Simulation summary

Q: What does CHGNet 0.3.0 (machine-learned potential) give for aluminum arsenide (+1.6% biaxial strain in the (110) plane)?
A: The energy relative to the unstrained structure is 1.660 meV/atom and the average in-plane stress (σ_xx + σ_yy)/2 (tensile > 0) is 0.801 GPa.

Q: What does DFT-PBEsol give for ScGe₂NbO₈ in I4̄ (+2% uniaxial strain along [001], other dimensions held)?
A: The energy relative to the unstrained structure is 3.098 meV/atom and the axial stress under uniaxial loading (tensile positive) is 5.375 GPa.

Task: estimate the DFT-PBEsol result for Zr₂TiGeO₈ in Cm (+3% biaxial strain in the (100) plane, other dimensions held).
Answer: energy relative to the unstrained structure 21.58 meV/atom and average in-plane stress (σ_xx + σ_yy)/2 (tensile > 0) 8.297 GPa

Q: What does PET-OMat-S (machine-learned potential) give for FeNiN (iron nickel nitride) in P4/mmm (+1% biaxial strain in the (001) plane)?
A: The energy relative to the unstrained structure is 2.524 meV/atom and the average in-plane stress (σ_xx + σ_yy)/2 (tensile > 0) is 4.204 GPa.

Task: estimate the MACE-MPA-0 (machine-learned potential) result for Si₄CSn₃ in Pm (+1.6% uniaxial strain along [100]).
Answer: energy relative to the unstrained structure 0.879 meV/atom and axial stress under uniaxial loading (tensile positive) 0.796 GPa

Q: What does r2SCAN+rVV10 give for TlBiMo₂O₆ (thallium bismuth molybdenum oxide) in Pmm2 (+3% biaxial strain in the (100) plane) (remark: doubtful)?
A: The energy relative to the unstrained structure is 22.67 meV/atom.

Task: estimate the SevenNet-l3i5 (machine-learned potential) result for HfTiW2Mo2 in Imm2 (+1% biaxial strain in the (001) plane).
Answer: energy relative to the unstrained structure 2.131 meV/atom and average in-plane stress (σ_xx + σ_yy)/2 (tensile > 0) 1.889 GPa

Q: What does MACE-MPA-0 (machine-learned potential) give for SnBi₂Te₄ (tin bismuth telluride) in I4̄m2 (+1% uniaxial strain along [001], other dimensions held)?
A: The energy relative to the unstrained structure is 0.781 meV/atom and the axial stress under uniaxial loading (tensile positive) is 0.689 GPa.

Q: What does WC give for L12 FeNi3 in Pm-3m (+1.5% uniaxial strain along [001], other dimensions held) (remark: doubtful: it includes the strain energy of another functional's geometry)?
A: The energy relative to the unstrained structure is 1.427 meV/atom.

Task: estimate the SCAN result for AlF3 in Pm-3m (-1.5% uniaxial strain along [001]).
Answer: energy relative to the unstrained structure 3.954 meV/atom and axial stress under uniaxial loading (tensile positive) -5.365 GPa

Q: What does EAM (force field) give for the Fe-Co-Pd-Ni compound Fe₂CoPd₃Ni₂ in Pmmm (+3% biaxial strain in the (100) plane, other dimensions held)?
A: The energy relative to the unstrained structure is 23.01 meV/atom and the average in-plane stress (σ_xx + σ_yy)/2 (tensile > 0) is 9.066 GPa.

Task: estimate the DFT-PBEsol result for Al₃As₂Sb in Imm2 (+2% biaxial strain in the (001) plane, other dimensions held).
Answer: energy relative to the unstrained structure 8.543 meV/atom and average in-plane stress (σ_xx + σ_yy)/2 (tensile > 0) 2.684 GPa

Task: estimate the DFT-PBEsol result for RuAl2 in I4/mmm (+2% uniaxial strain along [100]).
Answer: energy relative to the unstrained structure 3.716 meV/atom and axial stress under uniaxial loading (tensile positive) 4.442 GPa

Q: What does PET-MAD-S 1.6 (machine-learned potential) give for HfZrSi₂O₈ in I4̄m2 (+1.6% biaxial strain in the (001) plane, other dimensions held)?
A: The energy relative to the unstrained structure is 8.003 meV/atom and the average in-plane stress (σ_xx + σ_yy)/2 (tensile > 0) is 7.012 GPa.

Q: What does DFT-PBE give for Si₂GeN₄ in P2₁/m (-1% uniaxial strain along [100]) (remark: doubtful: it includes the strain energy of another functional's geometry)?
A: The energy relative to the unstrained structure is 3.372 meV/atom.

Q: What does PET-OMAD-S (machine-learned potential) give for Pt2CuAl in P4/mmm (+1.5% uniaxial strain along [110])?
A: The energy relative to the unstrained structure is 2.026 meV/atom and the axial stress under uniaxial loading (tensile positive) is 3.033 GPa.